Computed values

Task: estimate the DFT (r2SCAN) result for In2Au5Ag (space group I4/mmm).
Answer: volume 18.4 A^3/atom

Task: estimate the DFT (r2SCAN) result for ordered Sn0.25Ge0.75S2 (space group P1) (remark: doubtful).
Answer: electron effective mass m* 0.52 m_0

Task: estimate the DFT (PBEsol) result for CuPtSr2P2 (space group Amm2).
Answer: volume 20.8 A^3/atom

Task: estimate the DFT (PBEsol) result for Ta2VB2 (space group P4/mbm).
Answer: volume 11.5 A^3/atom

Q: What does DFT (LDA) give for ZnSiPSb (space group I212121)?
A: The volume is 22.1 A^3/atom.

Task: estimate the r2SCAN+D3(BJ)-ATM result for Rb2PdOSe (space group Imm2) (remark: doubtful: differences from other cells or methods may come from unequal k-meshes, smearings or other settings).
Answer: static k value 8.8

In experiments on unstrained BaZrO3 (cubic perovskite, Pm-3m), the smallest direct gap is 5.3 eV (Γ-Γ).
Q: What does hybrid DFT (HSE06) give for cubic barium zirconate (shear strain of +3% between the [110] and [001] directions)?
A: The computed minimum vertical band gap is 4.744 eV.

Task: estimate the PET-OMAD-S (machine-learned potential) result for Ca2SSe (space group R-3m) (-1.5% biaxial strain in the (0001) plane).
Answer: volume 23.3 A^3/atom

Task: estimate the DFT (PBEsol) result for Al3PtHf3Si2 (space group P-62m).
Answer: wavenumber of the lowest-lying optical phonon at the Brillouin zone centre (negative if imaginary) 51.59 cm^-1, 300 K lattice-scattering resistivity in the basal plane 119.5 μΩ·cm, phonon contribution to the c-axis resistivity at 300 K 185.1 μΩ·cm, λ_ep 1.105 and electron mean free path at 300 K 1.734 nm

Task: estimate the hybrid DFT (HSE06) result for ZnSn2PbSeS3 (space group Cm).
Answer: computed band gap 1.54 eV

Q: What does DFT (PBEsol) give for SnHfScN (space group P63mc)?
A: The volume is 16.3 A^3/atom.

Q: What does DFT (r2SCAN) give for Zn4Cd3Te7 (space group R3m)?
A: The ΔE_f is -0.54 eV/atom.

In the lab, unstrained SrTa2O6 (orthorhombic, Pnma) shows a band gap of 4.4 eV.
Q: What does hybrid DFT (HSE06) give for strontium metatantalate (SrTa2O6) (space group P-31m) (constrained to the BaTa2O6 lattice)?
A: The computed minimum vertical band gap is 5.500 eV.

Q: What does DFT (r2SCAN) give for PdNi3C (space group Pm-3m) (remark: doubtful; without LO-TO splitting)?
A: The top zone-centre optical mode is 446 cm^-1.

Q: What does hybrid DFT (HSE06) give for SnHgCu2Se2Te2 (space group Fmm2) ([010] axis strained uniaxially by -1%)?
A: The volume is 27.5 A^3/atom.

Task: estimate the DFT (PBEsol) result for ordered SnS0.75Te0.25 (space group C2/m).
Answer: volume 25.3 A^3/atom